Calculated properties

1. GeSi3O8 in Pmmm, uniaxial strain ∥ [001]: -1.5%: DFT-PBE hole eff. mass (directional harmonic avg.) 1.281 m0, energy relative to the unstrained structure 2.849 meV per atom, σ_uniaxial (tensile > 0) -7.357 GPa